DFT results

elementary step CH3CH2OH* ⟶ CH3CHOH* + H* on an Ir(111) surface precovered with hexafluoroacetylacetonate at 1.9 nm⁻², 1.61 nm² cell, hfac: hexafluoroacetylacetonate / r²SCAN+rVV10//rev-vdW-DF2 (remark: the same calculation in rev-vdW-DF2 missed its lab check on clean surfaces' barriers; the barrier may be too high, as the path starts above the reactants' lowest state) / intrinsic activation energy of the surface step, from the adsorbed reactant: 1.08 eV / reverse activation energy relative to the separately adsorbed products: 1.10 eV
the reaction Si3H8* → SiH3SiH2* + SiH3* on Si-terminated tetragonal WSi2(112) precovered with 4.0 N(CH3)2 per nm², 1.24 nm² cell / r²SCAN+rVV10//rev-vdW-DF2 (remark: the same calculation in rev-vdW-DF2 missed its lab check on clean surfaces' barriers) / intrinsic activation energy of the surface step, from the adsorbed reactant: 1.65 eV / reverse activation energy relative to the separately adsorbed products: 2.39 eV / energy of the activated complex relative to the reactant in the gas phase: 1.20 eV / ΔΔE_TS (covered − clean, each vs. gas phase): 1.29 eV
the reaction SiF3N(CH3)2* → SiF2N(CH3)2* + F* on Co/Si-terminated CoSi2(110) / rev-vdW-DF2 (remark: this method missed its lab check; the saddle is mainly another motion than the bond's breaking) / intrinsic activation energy of the surface step, from the adsorbed reactant: 0.56 eV / energy of the activated complex relative to the reactant in the gas phase: -0.02 eV
N2O(ads) → N2(ads) + O(ads) on Mo(110) at a CO precoverage of 10.7 nm⁻², surface cell area 1.12 nm² / optB88-vdW//rev-vdW-DF2 (remark: the same calculation in rev-vdW-DF2 missed its lab check on clean surfaces' barriers; an adsorbed state may be short-lived; the layer rearranges into a higher form than its reference, and a lower one may exist) / intrinsic activation energy of the surface step, from the adsorbed reactant: 0.11 eV
surface reaction RhH(CO)4_ads → Rh(CO)4_ads + H_ads on Rh(111) with 7.9 × 10¹⁴ cm⁻² of preadsorbed O, surface cell area 1.01 nm² / rev-vdW-DF2 (remark: this method missed its lab check on clean surfaces' barriers; a ligand is bound by another atom than usual; the layer rearranges into a higher form than its reference, and a lower one may exist; an adsorbed state may be short-lived; it may split as it lands; the search may have missed a lower arrangement of the layer; the saddle is mainly another motion than the bond's breaking) / intrinsic activation energy of the surface step, from the adsorbed reactant: 0.15 eV
reaction Pt(Cp)* → Pt* + (Cp)* on Pt(111) / rev-vdW-DF2 (remark: this method missed its lab check) / intrinsic activation energy of the surface step, from the adsorbed reactant: 0.50 eV
reaction Al(N(CH3)2)(hfac)* → Al(N(CH3)2)* + hfac* on Al/Cu-terminated η2-CuAl(001) (axes b < c < a), hfac: hexafluoroacetylacetonate / r²SCAN+rVV10//rev-vdW-DF2 (remark: the same calculation in rev-vdW-DF2 missed its lab check; the barrier may be too low, as DFT didn't follow the whole path) / intrinsic activation energy of the surface step, from the adsorbed reactant: 1.89 eV
H abstraction from CH3CH(CH3)OH* to give CH3C(CH3)OH* and H* on Ru(0001) bearing 1.3 PhEt per nm², 1.59 nm² cell, PhEt: ethylbenzene / optB88-vdW//rev-vdW-DF2 (remark: the same calculation in rev-vdW-DF2 missed its lab check on clean surfaces' barriers) / intrinsic activation energy of the surface step, from the adsorbed reactant: 0.88 eV